{"formula": "rhombohedral SiGe", "sg": "R-3m", "case": "(10-10) plane strained biaxially by +2%", "xc": "PET-OMat-S (machine-learned potential)", "frequency of the lowest Γ-point optical mode (negative values denote imaginary frequencies) [1/cm]": 85.02}
{"formula": "SnPbS2", "case": "sheet, biaxially strained in plane by +0.75%", "xc": "RPBE", "theoretical band-gap energy [eV]": 1.57}
{"formula": "Mg2CdZnO4", "sg": "P4/mmm", "case": "-3% biaxial strain in the (001) plane", "xc": "GGA-PBEsol", "remark": "doubtful: the gap is so narrow that the bands may be crossed or inverted", "theoretical minimum direct band gap [eV]": 2.352}
{"formula": "tetragonal NiPt2Co2Fe5", "sg": "P4/mmm", "xc": "GGA-PBEsol", "enthalpy of formation [eV/atom]": -0.06}
{"formula": "cubic AlLaO3", "sg": "Pm-3m", "case": "uniaxial [110] strain of +3%", "xc": "GGA-PBEsol", "ρ [g/cm3]": 6.508, "mean nearest-neighbour distance [Å]": 2.044, "shortest La–X distance (X in the first shell) [Å]": 2.659, "longest La–neighbour distance in the first coordination sphere [Å]": 2.747, "mean strain normal to the load axis [%]": -0.608, "measured": "unstrained AlLaO3 (pseudocubic perovskite, R-3c): density = 6.51 g/cm³ (single crystal, 298 K)"}
{"formula": "ScTiCu2", "sg": "P4/mmm", "case": "-3.6% biaxial strain in the (001) plane", "xc": "r²SCAN", "DOS within ~0.2 eV of EF [states/eV per atom]": 0.838, "mean Fermi velocity ⟨vF⟩ [10⁵ m/s]": 2.985, "spin polarization near EF [%]": 26.31, "highest spin magnetic moment among all atomic sites [μ_B]": 0.557}
{"formula": "rhombohedral Ga4Cl7", "sg": "R-3m", "xc": "r²SCAN", "cell parameter a [Å]": 6.930, "length of lattice vector c [Å]": 42.95, "ρ [g/cm3]": 2.939, "mean nearest-neighbour distance [Å]": 2.412, "shortest Cl–X distance (X in the first shell) [Å]": 2.176, "longest Cl–neighbour distance in the first coordination sphere [Å]": 2.372}
{"formula": "Y2CoZn4Pb4", "sg": "Pmm2", "xc": "PET-OMat-S (machine-learned potential)", "bulk modulus K [GPa]": 58}